Task: estimate the MACE-MPA-0 (machine-learned potential) result for CrInF6 (R-3).
Answer: bulk modulus 29 GPa

Q: What does HSE06+D3 give for C₂H₄O₂SSe (Pc, monoclinic) (uniaxial ε_[010] = -3%, ε⊥ = 0)?
A: The calculated electronic band gap is 4.40 eV.

Q: What does DFT (PBEsol) give for Pb₂CaNBi (P4/mmm, tetragonal)?
A: The ΔEf is -0.15 eV/atom.

Q: What does GAM give for Li₂HAsS₄ (P1, triclinic) (using the Li₂HPS₄ cell parameters)?
A: The harmonic mean of the directional hole effective masses is 1.679 mₑ.

Task: estimate the HSE06 hybrid DFT result for CoIr₃ (I4/mmm, tetragonal).
Answer: electronic density of states near the Fermi level (within about 0.2 eV) 0.533 states/eV per atom, spin polarisation of the electronic states near the Fermi level -16.74 % and maximum atom-resolved spin moment 2.266 μ_B

Q: What does HSEsol give for Lu₂AsO₂ (I4/mmm, tetragonal)?
A: The calculated electronic band gap is 0.00 eV.

Task: estimate the r2SCAN meta-GGA result for Nb₄MnRu (Pmmn, orthorhombic).
Answer: mean atomic volume 16.0 A^3/atom

Task: estimate the r2SCAN meta-GGA result for MnFePtNi (P4mm) (remark: not the ground state).
Answer: calculated electronic band gap 0.00 eV

Q: What does SCAN give for MgV₂O₄ (I4₁/amd, tetragonal) (at 10 GPa)?
A: The total magnetic moment per atom is 0.00 μB/atom.

Q: What does HSE06 hybrid DFT give for Cu₂GeS₃ (Cm, monoclinic)?
A: The ΔEf is -0.32 eV/atom.
Experimentally, Cu2GeS3 (Cc) has a formation enthalpy of -226 kJ/mol (298 K, EMF).

Task: estimate the DD-r²SCANH result for C₇H₁₀Se₅ (P1, triclinic).
Answer: calculated electronic band gap 3.31 eV

Task: estimate the PET-OMat-S (machine-learned potential) result for MnCo (Cmmm, orthorhombic) (remark: not the ground state).
Answer: mean atomic volume 10.8 A^3/atom

Task: estimate the DFT (PBEsol) result for Nb₂MoAu₂ (I4/mmm, tetragonal).
Answer: ΔEf -0.18 eV/atom

Q: What does HSE06 hybrid DFT give for Cd6Au (R-3)?
A: The electronic density of states near the Fermi level (within about 0.2 eV) is 0.304 states/eV per atom.

Task: estimate the vdW-DF-cx result for VRuPd2 (P4/mmm) (remark: doubtful: it includes the strain energy of another functional's geometry).
Answer: ΔEf -0.14 eV/atom

Q: What does r²SCAN+rVV10 give for CrPd₃As₂ (Ibam, orthorhombic) (remark: doubtful: it includes the strain energy of another functional's geometry)?
A: The ΔEf is -0.28 eV/atom.

Q: What does mBEEF give for LiCoN (Pmn2₁, orthorhombic) (+4.5% equibiaxial strain in (010))?
A: The mean atomic volume is 9.6 A^3/atom.

Q: What does HSE06 hybrid DFT give for Mo₃Cr₂ (P4/mmm, tetragonal) (+2.4% uniaxial strain parallel to [001])?
A: The electronic density of states near the Fermi level (within about 0.2 eV) is 0.283 states/eV per atom.

Q: What does DFT (PBEsol) give for CuGaSeTe (R3m, rhombohedral)?
A: The mean atomic volume is 24.6 A^3/atom.

Task: estimate the optPBE-vdW result for rutile VO₂.
Answer: electronic density of states near the Fermi level (within about 0.4 eV) 0.557 states/eV per atom, spin polarisation of the electronic states near the Fermi level 80.20 % and maximum atom-resolved spin moment 1.036 μ_B

Q: What does HSE06 hybrid DFT give for Sn₃HfO₈ (C222, orthorhombic) (using the Sn₃GeO₈ cell parameters)?
A: The transverse elastic wave velocity in the polycrystal is 2.502 km/s and the Debye temperature (elastic) is 361.9 K.

Q: What does DFT (PBEsol) give for CuZrN₂ (P3m1, trigonal) (remark: without LO-TO splitting)?
A: The top zone-centre optical mode is 633 1/cm.

Q: What does r2SCAN meta-GGA give for Pt₂CoNi₉ (P4/mmm, tetragonal) (using the Mn₂CoNi₉ cell parameters)?
A: The average distance from each atom to its closest neighbor is 2.457 angstrom and the mean distance d_avg of the 12 nearest atoms from the Pt site is 2.527 angstrom.

Q: What does r²SCAN+rVV10 give for C₁₂H₉NOS₂ (P2₁/c, monoclinic) (remark: doubtful)?
A: The electron band mass is 3.93 mₑ.